Task: estimate the r2SCAN result for the (20-1) surface of Ti4TaMo [C2/m].
Answer: specific surface energy 2.12 J m-2

Task: estimate the r2SCAN result for Pt3Bi2Se2 [I2_13].
Answer: B0 78 GPa